DFT results

Calculations on the neutral P vacancy (VP) (4-fold site) in Cu2BaP2 (P4/nmm, #129) (30 atoms per supercell, pure elements as reference) with optPBE-vdW (remark: doubtful: it includes the strain energy of another functional's geometry) yield a defect formation energy of 0.23 eV.
Calculations on the neutral O vacancy (VO) (site 2 of 3) in InLa3O3 (C2/m, #12) (28 atoms per supercell, pure elements as reference) with DFT (LDA) (remark: doubtful: it includes the strain energy of another functional's geometry) yield a defect formation energy of 6.30 eV.
Calculations on a neutral interstitial N atom (N_i) in Ti5NbSi6 (Immm, #71) (24 atoms per supercell, pure elements as reference) with r2SCAN+SOC (remark: doubtful: it includes the strain energy of another functional's geometry) yield a defect formation energy of -0.20 eV.
With hybrid DFT (HSE06), we obtain for neutral interstitial S (S_i) in VAgK2S4 (C2/c, #15) (32 atoms per supercell, pure elements as reference) a defect formation energy of 0.92 eV.
Calculations on a neutral Ca vacancy in Ca4Sb2S (I-42d) (28-atom cell, from the pure elements) with hybrid DFT (HSE06) (remark: doubtful: it includes the strain energy of another functional's geometry) yield a defect formation energy of 3.43 eV.
Calculations on a neutral In-on-Ni antisite in La2Pt3NiIn2 (P3m1) (32-atom cell, from the pure elements) with PET-OMat-S (machine-learned potential) yield a defect formation energy of 0.10 eV.
Calculations on the neutral Ga vacancy (VGa) (site 1 of 2) in GaIn3Se4 (P1, #1) (32 atoms per supercell, pure elements as reference) with HSE06+D3(BJ) (remark: doubtful: it includes the strain energy of another functional's geometry) yield a defect formation energy of 3.13 eV.
With DFT-PBEsol, we obtain for the neutral Ag vacancy (VAg) in Al2AgTi (I-4m2, #119) (36 atoms per supercell, pure elements as reference) a defect formation energy of 1.73 eV.
With DFT (LDA), we obtain for a neutral Te vacancy in Zn4Se3Te (Pmm2) (32-atom cell, from the pure elements) a defect formation energy of 1.71 eV.
With DFT (LDA), we obtain for the neutral P vacancy (VP) in La3NPBi (P2_1/m, #11) (24 atoms per supercell, pure elements as reference) (remark: doubtful: it includes the strain energy of another functional's geometry) a defect formation energy of 3.72 eV.
With r2SCAN+D3(BJ), we obtain for neutral interstitial F (F_i) in α-cristobalite BeF2 (P4_12_12, #92) (Be-rich limit, 48-atom supercell) (remark: doubtful: it includes the strain energy of another functional's geometry) a defect formation energy of 6.70 eV.
Calculations on a neutral interstitial Zn atom (Zn_i) in BaSi2 (P6/mmm, #191) (Ba-rich limit, 36-atom supercell) with DFT (r2SCAN) yield a defect formation energy of 2.64 eV.
Calculations on the neutral C vacancy (VC) (next to 6 Hf) in ZrHf3C4 (Pm-3m, #221) (64 atoms per supercell, pure elements as reference) with DFT-PBEsol (remark: doubtful) yield a defect formation energy of 1.49 eV.
Calculations on a neutral Li interstitial in Ba4PbSn3O12 (Im-3m) (40-atom cell, from the pure elements) with r2SCAN+SOC (remark: doubtful: it includes the strain energy of another functional's geometry) yield a defect formation energy of -0.19 eV.
With MS-B86bl, we obtain for a neutral Pd antisite on the Hf site (PdHf) in AuPd2Hf (P4/mmm, #123) (32 atoms per supercell, pure elements as reference) (remark: doubtful: it includes the strain energy of another functional's geometry) a defect formation energy of 1.95 eV.
Calculations on a neutral In antisite on the Ga site (InGa) (next to 2 P and 2 Sb) in Ga2InP2Sb (Cm, #8) (36 atoms per supercell, pure elements as reference) with DFT (r2SCAN) yield a defect formation energy of 0.40 eV.